With r2SCAN meta-GGA, we obtain for a film with its surfaces parallel to the (100) planes of YNi2Zn4 (~10 Å thick, indexed on the ordered crystal's axes, outermost Zn replaced by Ag) an electronic density of states near the Fermi level (within about 0.2 eV) of 0.725 states/eV per atom.